Calculations on BaHg₄Sb₂ (space group C2/m, no. 12) with PBEsol yield a mean distance from the Hg site to its first shell of neighbours of 3.065 Å.
With r2SCAN, we obtain for PbHgTe₂ (space group C2/m, no. 12) a mean distance from the Hg site to its first shell of neighbours of 3.020 Å.